DFT results

* GaAl3Ge4As4O24 (space group Pmm2): r2SCAN+rVV10 net magnetic moment 0.00 μB per atom
* Ge1 Na2 O3 (space group No. 36): GGA-PBEsol formation energy -1.82 eV per atom
* ZnBeS2 (space group Cm): HSE06 complexity factor of the holes in HSE06 1.9, hole mass in HSE06, in the lightest direction 0.28 mₑ, hole mass in HSE06, in the heaviest direction 4.38 mₑ, least vertical distance from the holes' band to the next, near its edge, in HSE06 0.09 eV, assured complexity factor of the holes in HSE06 1.9, assured density-of-states mass of the holes in HSE06 0.91 mₑ
* As1 Ni1 Rh1 (space group No. 129), (211) slab, spin-unpolarized: r2SCAN+rVV10 surface energy 1.90 J/m²
* F2 H1 Y1 (space group No. 11): HSE06 volume 11.5 Å³ per atom
* ScTi6Ru7 (space group R-3), (14-50) surface: r²SCAN work function 4.42 eV
* O1 Sb2 Se2 (space group No. 12): r2SCAN+D4 formation energy -0.66 eV per atom
* ordered BeSe0.5S0.5 (space group No. 186): HSE06 calculated least direct gap 5.27 eV, density 3.42 g/cm³, energy above competing phases 23 meV/atom
* B2 Cl1 Mg2 N5 Y2 (space group No. 166): r²SCAN bulk modulus 105 GPa
* Lu1 Na1 O2 (space group No. 166), (10-14) slab: r2SCAN+rVV10 surface energy 1.04 J/m²
* Co1 Ni7 (space group No. 225), (211) slab: r²SCAN (remark: on the CoNi side of (211), nearest to Co and Ni) barrier to splitting adsorbed H2O in r2SCAN 0.47 eV, transition-state energy for splitting H2O in r2SCAN -0.23 eV, energy of H2O's fragments side by side in r2SCAN -1.47 eV
* Ag1 Ba1 Na1 O4 Si1 (space group No. 112): HSE06 calculated least direct gap 3.14 eV, calculated band gap with spin-orbit coupling 3.13 eV
* Bi2 Cr5 O18 (space group No. 1), (001) slab: r2SCAN+rVV10 semilocal electron affinity 7.01 eV, semilocal ionisation energy 8.95 eV
* Cd1 Ge3 Se4 (space group No. 160): r2SCAN+rVV10 net magnetic moment 0.00 μB per atom
* ScMn2Fe4Sn6 (space group Cmmm), (001) surface, slab: large: r²SCAN adsorption energy of F by r2SCAN -1.04 eV
* Ca4GeSi (space group Pmc21): r²SCAN net magnetic moment 0.00 μB per atom
* Cd11 In2 Li18 S39 Sn9 (space group No. 1): r²SCAN net magnetic moment 0.00 μB per atom
* Ca8Cd2As2S7 (space group R-3m): r2SCAN+rVV10 shear modulus 40 GPa, Young's modulus 99 GPa
* F1 K1 O3 Te1 (space group No. 14): derived from HSE06, and from the study of self-trapping (r2SCAN+rVV10, with the carrier's self-interaction removed), with any spin-orbit correction calculated band gap, with any spin-orbit shift, less the depth of the self-trapped hole's level 1.76 eV
* alpha-AlO(OH): r2SCAN+D4 formation energy -2.54 eV per atom [measured: formation enthalpy -2.591 eV/atom (diaspore, 298 K)]
* Nd3Er4Pt3 (space group P63mc): r²SCAN bulk modulus 60 GPa
* Sn2TeI2 (space group R-3m), interstitial H: r2SCAN+rVV10, against HSE06's band edges defect's donor level, below the conduction-band bottom 0.98 eV, defect's acceptor level, above the valence-band top 0.26 eV, defect's deepest level, from the nearer band edge 0.26 eV, formation energy of interstitial H⁺ at the valence-band top 1.58 eV
* Al1 Ga3 Ni3 (space group No. 160): r²SCAN volume 13.0 Å³ per atom
* Ga2 La2 Pd3 (space group No. 63), (131) slab: r²SCAN surface energy 1.10 J/m²